| crystal | symmetry | system | theory | result |
|---|---|---|---|---|
| SrRu4Sb12 | Im-3 | (110) surface, ending in Sb over 2 Sb | DFT (r2SCAN) | work function 4.40 eV |
| cadmium neptunium chloride CdNpCl6 | C2/m | - | r2SCAN+rVV10 | net moment 0.00 μB per atom |
| EuPt2Si2 | P4/nmm | Pt and Si on each other's sites, charge: 0 | DFT (r2SCAN) | energy to exchange two nearby atoms 1.56 eV |
| ZnPdF6 | R-3 | Cl on F's site | hybrid DFT (HSE06) | transition level above valence band (+1/0) 0.87 eV; transition level below conduction band (+1/0) 3.00 eV |
| TeSe5 | C2 | (100)-oriented surface, terminated by 2 Se, with TeSe beneath, from the bulk band edges | hybrid DFT (HSE06) | electron affinity 4.05 eV |
| BaSrSiS4 | P21/m | (010)-oriented surface, terminated by a half-occupied layer of S, with BaSrSiS2 beneath | r2SCAN+rVV10 | surface energy 0.52 J/m² |
| aluminum nitride AlN | - | Ga replacing Al complexed with Y replacing Al | hybrid DFT (HSE06) | transition level above valence band (+1/0) 0.14 eV; transition level below conduction band (+1/0) 5.46 eV |
| KBePO4 | Pna21 | Cl replacing O, 4a position with (x, y, z) = (0.25, 0.04, 0.23) | hybrid DFT (HSE06) | transition level above valence band (+1/-1) 4.58 eV; transition level below conduction band (+1/-1) 2.63 eV |